1. MgCp2 adsorbed on bare Ru(0001), adsorbed as the whole molecule, 0.99 per square nanometre: r2SCAN+rVV10 (remark: partly dissociated, with a bond stretched by over 18%) substrate deformation energy E$_{def}$,sub 0.32 eV, adsorbate deformation energy 4.31 eV, interaction energy of the deformed adsorbate and surface -7.44 eV, nonlocal dispersion contribution to the adsorption energy -1.15 eV